First-principles data

## α-cristobalite SiO2(101) surface with 4.9 single silanol groups/nm², reaction O-H* + Ta(OEt)5 → O-Ta(OEt)4* + EtOH (first ligand exchange), lateral cell size 1.63 nm²
HSE06-D3(BJ)//r2SCAN+rVV10 results
remark: r2SCAN+rVV10 missed its lab check on barriers
energy barrier relative to the adsorbed reactants: 0.02 eV
barrier height measured from the separated reactants: -1.62 eV
reverse barrier height measured from the adsorbed product state: 0.47 eV

## baddeleyite-type hafnium dioxide, N_O-Sn_Hf complex, charge +2, spin 1/2, on the O site with 3 Hf at a mean 2.08 Å, about C1 symmetry, nucleus: Hf with 7 O at 2.05 to 2.26 Å, 3.06 Å from the atom with the most spin
r2SCAN on HSE06 geometries results
Voronoi spin population of the atom: 0.006 electrons

## alpha-aluminium oxide, N_O-Zn_Al complex, charge 0, spin 1, about C1 symmetry, nucleus: Al with 5 O at 1.84 to 1.97 Å and 1 N at 1.90 Å, 1.9 Å from the atom with the most spin
HSE06 results
remark: the isotropic part lacks core polarization
²⁷Al principal hyperfine constant A_ii (smallest in magnitude): -19.0 MHz
intermediate-magnitude principal value of the ²⁷Al hyperfine tensor: -22.5 MHz
aluminum-27 A-tensor principal value with the largest magnitude: -22.6 MHz

## gaseous InCl2(OEt), name: dichloro(ethoxo)indium
binary-encounter-Bethe (BEB) theory on G0W0 levels//ωB97X-D3(BJ) results
remark: not checked against measurements
total electron ionization cross section at 100 eV: 17.6 Å²
total electron ionization cross section at 200 eV: 14.2 Å²
total electron ionization cross section at 500 eV: 8.56 Å²
total electron ionization cross section at 1000 eV: 5.24 Å²

## atomic O on PF3-precovered Mo(110) (3.6 PF3/nm²), lateral cell area: 1.12 nm²
r2SCAN+rVV10//rev-vdW-DF2 results
remark: the same calculation in rev-vdW-DF2 missed its lab check on clean surfaces
ΔE_f [H2O(g)/H2(g) reference]: -1.88 eV
ΔΔE_ads vs. clean surface (positive = weaker binding): 0.03 eV

## β-trisilicon tetranitride in P63/m, point defect Hg_Si, charge -1, spin 1/2, about Cs symmetry, nucleus: Si with 4 N at 1.68 to 1.74 Å, 1.68 Å from the atom with the most spin
HSE06 results
Voronoi spin population of the atom: -0.001 electrons
s-orbital spin population in the atom's PAW sphere: -0.002 electrons
integrated p spin density inside the atomic PAW sphere: -0.003 electrons
d-orbital spin population in the atom's PAW sphere: 0.004 electrons

## Si(OSiH3)2F-OSiH3 + NH2OH(aq) (Si–O cleavage, attack via the etchant's O, SiO2 cluster model), 3 extra explicit H2O, [etchant] = 1 M, associative pathway
ωB97M-V/C-PCM//B3LYP-D4 results
remark: this method missed its lab check
overall free-energy barrier ΔG‡ (25 °C, largest climb from the reactants or any earlier minimum): 81.8 kJ mol⁻¹
common logarithm of the transition-state theory (TST) rate per bond per second in 1 molar etchant at 25 °C: -1.5

## wurtzite gallium mononitride in P63mc, Va_Ga-F_i complex, net magnetization 1 μB (q = +1), 2 μB (q = 0)
DD-r2SCAN + one-dimensional multiphonon theory with HSE06 coupling results
remark: the spin is unsure; may be a broken-symmetry spin state; the same atoms are lower as another defect; such values missed their lab check badly, and real capture can be far faster
hole-capture cross section of the 0 charge state at 300 K, direct multiphonon process: 2.4e-17 cm²